According to HSE06+D3, rhombohedral HfNI (R-3m) has a computed band-gap energy of 1.72 eV.
According to HSE06, tetragonal NaAlSiS4 (I-4) has a computed band-gap energy of 5.12 eV.
At the HSE06 level, monoclinic CH3NH3SnBr3 (Pm) shows a computed band-gap energy of 1.27 eV.
At the HSE06 level, Na4Mg5Se5Cl4 (I4/mmm) shows a computed band-gap energy of 2.85 eV.
According to r2SCAN, LiSbSiO5 (Cc) has a computed band-gap energy of 3.67 eV.
According to HSE06, tetragonal AgI3O8 (I-4) has a computed band-gap energy of 3.64 eV.
At the r²SCAN+D4 level, Lu2C3Cl2 (I4/mmm) shows a computed band-gap energy of 0.18 eV.
According to r2SCAN, cubic Li17Sr6Ni6 (Fm-3m) has a computed band-gap energy of 0.00 eV.
At the HSE06 level, triclinic Ti4O2N3F3 (P1) shows a computed band-gap energy of 2.93 eV.
According to r2SCAN, CsCl-type CaTl (Pm-3m) has a computed band-gap energy of 0.00 eV.
At the r2SCAN level, tetragonal TaVH3 (P4/nmm) shows a computed band-gap energy of 0.00 eV.
According to r2SCAN, tetragonal BaPbW2O8 (I-4) has a computed band-gap energy of 4.19 eV.
According to HSE06, tetragonal Mg2GeO4 (P4122) has a computed band-gap energy of 5.70 eV. When Mg2GeO4 (spinel, Fd-3m) is measured, the optical gap is 5.1 eV (film, spectroscopic ellipsometry).
At the HSE06 level, monoclinic Ge2Cl3F (Cm) shows a computed band-gap energy of 2.07 eV.
At the PBEsol level, YRuSi (Pnma) shows a computed band-gap energy of 0.00 eV.
At the r2SCAN level, hexagonal Ta3B2S2 (P-6m2) shows a computed band-gap energy of 0.00 eV.